| Crystal | Space group | Theory | Remark | Result |
|---|---|---|---|---|
| tetragonal TlNb8Hf4Si12Sb8Te4 | No. 139 | r²SCAN+rVV10 | - | Wulff shape elongation 1; surface area fraction of the dominant form on the equilibrium crystal shape 78 %; weighted surface energy of the Wulff shape 0.57 J/m^2 |
| TlSe-type indium monotelluride | - | r²SCAN+rVV10 | - | Wulff shape elongation 1.73; flatness of the equilibrium crystal shape 1; surface area fraction of the dominant form on the equilibrium crystal shape 31 %; weighted surface energy of the Wulff shape 0.35 J/m^2; formation energy at a particle size of 5 nm -0.280 eV per atom; Wadell sphericity of the Wulff polyhedron 0.93 |
| cubic tricopper antimonide | No. 220 | r2SCAN | with most of the surface rearranged | Wulff shape elongation 1; flatness of the equilibrium crystal shape 1; surface area fraction of the dominant form on the equilibrium crystal shape 100 %; Wadell sphericity of the Wulff polyhedron 0.90 |
| Ti29N30 | P-1 | r2SCAN | - | Wulff shape elongation 1; flatness of the equilibrium crystal shape 1; surface area fraction of the dominant form on the equilibrium crystal shape 33 %; weighted surface energy of the Wulff shape 1.49 J/m^2; formation energy at a particle size of 5 nm -1.792 eV per atom; Wadell sphericity of the Wulff polyhedron 0.81 |
| orthorhombic aluminum tin sulfide (Al2SnS4) | No. 56 | r²SCAN+rVV10 | - | Wulff shape elongation 2; flatness of the equilibrium crystal shape 1.13; surface area fraction of the dominant form on the equilibrium crystal shape 36 %; weighted surface energy of the Wulff shape 0.30 J/m^2; formation energy at a particle size of 5 nm -0.959 eV per atom |
| cubic In2Ca6NF | No. 225 | r2SCAN | - | Wulff shape elongation 1; flatness of the equilibrium crystal shape 1; surface area fraction of the dominant form on the equilibrium crystal shape 52 %; weighted surface energy of the Wulff shape 0.72 J/m^2; formation energy at a particle size of 5 nm -1.084 eV per atom; Wadell sphericity of the Wulff polyhedron 0.96 |
| trigonal Zn3Ir2Ni8Sr6NaSi2 | No. 164 | r²SCAN+rVV10 | - | Wulff shape elongation 1; flatness of the equilibrium crystal shape 3.45; surface area fraction of the dominant form on the equilibrium crystal shape 65 %; weighted surface energy of the Wulff shape 0.62 J/m^2; formation energy at a particle size of 5 nm -0.132 eV per atom; Wadell sphericity of the Wulff polyhedron 0.70 |
| Y6In2O | Fm-3m | r2SCAN | - | Wulff shape elongation 1; flatness of the equilibrium crystal shape 1; surface area fraction of the dominant form on the equilibrium crystal shape 71 %; weighted surface energy of the Wulff shape 0.93 J/m^2; formation energy at a particle size of 5 nm -0.799 eV per atom; Wadell sphericity of the Wulff polyhedron 0.92 |